| compound | space group | case | functional | remark | result |
|---|---|---|---|---|---|
| CdPbSeTe | P4/nmm | - | PBEsol | - | formation energy per atom -0.3 eV atom⁻¹ |
| YSc2Si4 | Immm | - | PET-OMat-S (machine-learned potential) | without LO-TO splitting | highest phonon wavenumber at q = 0 (without LO–TO splitting) 455 cm⁻¹ |
| Mg3CdN2O | P4/mmm | - | PBEsol | - | wavenumber of the lowest-lying optical phonon at the Brillouin zone centre (negative if imaginary) 109.5 cm⁻¹ |
| Pd3Cu2In2 | R-3m | +1% biaxial strain in the (0001) plane | HSEsol | - | near-Fermi-level density of states (DOS, window half-width ≈ 0.2 eV) 0.284 states/eV per atom; energy relative to the unstrained structure 2.757 meV/atom; average in-plane stress (tensile positive) 2.843 GPa |
| CaRhSe3 | Cmcm | - | LAK | - | calculated E_gap 0.0 eV |
| B6NP4As | P3m1 | - | r2SCAN | - | formation energy per atom -0.3 eV atom⁻¹ |
| Sc2Cu6Ge | C2/m | +3% [100] uniaxial strain | r2SCAN | - | mean atomic volume 14 Å³/atom |
| In6S7 | P21/m | -0.8% uniaxial strain along [010] | r2SCAN | - | longest In–X distance (X = first-shell neighbor) 3.089 angstrom; mean transverse normal strain 0.247 % |
| Nb2MoWS10 | P-4m2 | - | PET-OMAD-S (machine-learned potential) | - | bulk modulus B 52 GPa |
| Y5Ga3N8 | C222 | - | PET-OMat-S (machine-learned potential) | - | formation energy per atom -1.0 eV atom⁻¹ |
| Mo2CoPtAl8 | R3 | -1.5% biaxial strain in the (10-10) plane | r2SCAN | - | mean atomic volume 14 Å³/atom |
| FePt2Ni8 | C2/m | - | HSE06 | - | calculated E_gap 0.0 eV |
| HfZn3AlGa2 | C2/m | 67% unlike-species pairs, C2/m ordering | HSE06 | - | near-Fermi-level density of states (DOS, window half-width ≈ 0.4 eV) 0.220 states/eV per atom |
| C6H7N3O3 | P21/c | ε_biax = -0.8% in the (001) plane | HSE06+D3(BJ) | - | calculated E_gap 4.1 eV |
| Ir3PbB | R-3m | - | r2SCAN | - | calculated E_gap 0.0 eV |
| Pt2Li3 | I4/mmm | - | MACE-MPA-0 (machine-learned potential) | doubtful: it relaxed to a cell whose proportions differ from the given one's by over 8% | mean atomic volume 14 Å³/atom |